DFT results

Within DFT (r2SCAN), TiTaInC (P63mc) is found to have a calculated band gap E_g of 0.00 eV.

Within rVV10, La2SeF2Cl2 (R-3m) (+1.2% uniaxial strain along [1-100]) is found to have an average volume per atom of 22.9 Å^3/atom.

Within DSH+SOC, PtRuTiHfSb2 (Cc) is found to have a calculated band gap E_g of 1.34 eV.

In2ZnNb (P4/mmm) was studied in DFT (PBEsol), where its elastic Debye temperature θ_D equals 275.5 K.

ordered In0.2Sc0.2Al0.6N (R3m) was studied in r2SCAN+D3(BJ)+SOC, where its calculated minimum direct band gap equals 1.980 eV.

Within SevenNet-l3i5 (machine-learned potential), PbRhCl6 (R-3m) (on the lattice of BaRhCl6) (remark: without LO-TO splitting) is found to have a highest-frequency Γ mode without LO–TO splitting of 324 cm⁻¹.

Within DFT (r2SCAN), ordered ZnSe0.25S0.5Te0.25 (I-4) (ε_biax = -1% in the (100) plane) is found to have an average volume per atom of 22.2 Å^3/atom.

In2ZnZr (P4/mmm) was studied in hybrid DFT (HSE06), where its lowest Γ-point phonon frequency excluding acoustic modes (imaginary reported as negative) equals 108.3 cm⁻¹.

Within DD-PBE0, ZrGeO4 (Cmmm) is found to have a calculated minimum direct band gap of 3.559 eV.

Ba3S2Te (P-3m1) was studied in hybrid DFT (HSE06), where its calculated minimum direct band gap equals 2.694 eV.

SrMgZnAl (F-43m) (at 1.5 GPa) was studied in DFT (PBEsol), where its DOS near E_F (about ±0.2 eV) equals 0.332 states/eV per atom and its ⟨v_F⟩ equals 8.587 10⁵ m/s.

Within DFT (r2SCAN), GaNiO3 (P63/mmc) (ε_biax = +1% in the (11-20) plane) is found to have an average volume per atom of 9.9 Å^3/atom.

B4Al2PSb5 (P3m1) was studied in DFT (PBEsol), where its compression modulus equals 87 GPa.

Al2IrPt (I-4m2) was studied in SevenNet-l3i5 (machine-learned potential), where its elastic stiffness coefficient c11 equals 262.7 GPa, its elastic stiffness coefficient c12 equals 250.3 GPa, its elastic stiffness coefficient c13 equals 124.0 GPa, its elastic stiffness coefficient c33 equals 236.0 GPa and its elastic stiffness coefficient c44 equals -46.38 GPa.

In2AlMg (I-4m2) (ε_biax = +3% in the (001) plane) was studied in TM, where its average volume per atom equals 21.7 Å^3/atom.

Within r2SCAN+rVV10, MgHgBeS3 (Imm2) (-1.5% biaxial strain in the (001) plane) is found to have an average volume per atom of 20.2 Å^3/atom.